Simulation summary

With DFT-PBE, we obtain for BeLiKCl4 [Ama2, orthorhombic] a volume of 25.8 Å³/atom. With DFT-HSE06, we obtain for Cs2V2HF5 [Amm2] a net magnetic moment of 0.00 μB/atom.